First-principles data

Ru6Pt6CuNi3 (Fmm2), on the lattice of Ru6Co6CuNi3 by PBEsol => theoretical E_gap 0.00 eV